Simulation summary

Calculations on trigonal SiO2 (silica) (space group P3121) (+1.2% (0001) biaxial strain) with PET-OMAD-S (machine-learned potential) yield a strain energy E_s of 0.934 meV atom⁻¹ and a ⟨σ_∥⟩ (tension positive) of 0.957 GPa. Calculations on cubic Pt2Hg2O7 (space group Fd-3m) (uniaxial strain ∥ [001]: +2%, transverse dimensions constant) with PET-OMAD-S (machine-learned potential) yield a strain energy E_s of 3.970 meV atom⁻¹ and a σ_uniaxial (tensile > 0) of 5.227 GPa. Calculations on rhombohedral InGa4Sb5 (space group R3m) (-1% [0001] uniaxial strain) with DFT-PBEsol yield a strain energy E_s of 0.838 meV atom⁻¹ and a σ_uniaxial (tensile > 0) of -0.796 GPa. With PET-OMat-S (machine-learned potential), we obtain for trigonal Cd7ZnSe8 (space group P3m1) (shear strain of +1.2% between the [11-20] and [0001] directions) a strain energy E_s of 0.182 meV atom⁻¹ and a shear stress component of 0.171 GPa. With PBE+D3(BJ), we obtain for WMoSe4 (space group Pmma) (+1% biaxial strain in the (100) plane) a strain energy E_s of 2.524 meV atom⁻¹ and a ⟨σ_∥⟩ (tension positive) of 2.188 GPa. With SevenNet-0 (machine-learned potential), we obtain for a sheet of WS2 (+2% biaxial strain in its plane) a strain energy E_s of 12.05 meV atom⁻¹ and an average in-plane stress σ_2D (+ tensile, − compressive) of 3.166 N/m. With DFT-PBEsol, we obtain for T′-lanthanum cuprate (shear strain of +0.75% between the [100] and [001] directions) a strain energy E_s of 0.118 meV atom⁻¹ and a shear stress component of 0.360 GPa. With Tersoff (force field), we obtain for monoclinic Ge5Si11 (space group Pm) (-2% (010) biaxial strain) a strain energy E_s of 10.00 meV atom⁻¹ and a ⟨σ_∥⟩ (tension positive) of -3.955 GPa. Calculations on monoclinic CaCd2ZnO4 (space group Pm) (shear strain of +2.4% between the [010] and [001] directions) with PET-OMat-S (machine-learned potential) yield a strain energy E_s of 0.582 meV atom⁻¹ and a shear stress component of 0.488 GPa. Calculations on In3GaTe2Se2 (space group P3m1) (+1.5% biaxial strain in the (0001) plane, other dimensions held) with PBE+D3(BJ) yield a strain energy E_s of 2.835 meV atom⁻¹ and a ⟨σ_∥⟩ (tension positive) of 1.133 GPa. Calculations on rhombohedral Cd2I3Cl (space group R-3m) (+0.8% (0001) biaxial strain) with vdW-DF-cx yield a strain energy E_s of 0.726 meV atom⁻¹ and a ⟨σ_∥⟩ (tension positive) of 0.432 GPa. Calculations on a nanosheet of Sb2SSeI2 (under an in-plane biaxial strain of -1.5%) with PBE+D3(BJ) yield a strain energy E_s of 1.365 meV atom⁻¹ and an average in-plane stress σ_2D (+ tensile, − compressive) of -0.474 N/m.